DFT results

At the r2SCAN+U level, B2FeGeO6 (P-1) (for T = 600 K) shows a frequency below which heat is carried in 100 nm grains (50%) of 126 cm-1 and a frequency below which heat is carried in 100 nm grains (90%) of 338 cm-1.